r2SCAN+rVV10 gives CrSbS3 (chromium antimony trisulfide) (Pnma) a Pugh's ratio B/G of 1.51, a speed of sound (longitudinal) of 4.58 km/s, a shear sound velocity of 2.71 km/s, a Debye sound velocity vD of 3.01 km/s, a Debye temperature of 328 K and a κph,min of 0.75 W m-1 K-1.
DFT (r2SCAN) gives CsIMnO6 (P312) an in-plane (ab) electron effective mass of 1.9 m0 and an effective mass of electrons along the crystallographic c axis of 22 m0.